Simulation summary

HSE06@PBE run on InAl2BP4 [P3m1, No. 156], uniaxial strain ε = +1.5% along [0001] finished: theoretical minimum direct band gap = 0.965 eV
HSE06@PBE run on LiF [Fm-3m], at 5 GPa finished: theoretical minimum direct band gap = 12.20 eV [measured: LiF (NaCl structure, Fm-3m) at ambient pressure: band gap 13.6 eV]
SCAN run on R-phase BiFeO3, 2 GPa finished: theoretical minimum direct band gap = 1.818 eV
DFT (PBEsol) run on AsSbSeTe2, nanosheet finished: theoretical minimum direct band gap = 0.831 eV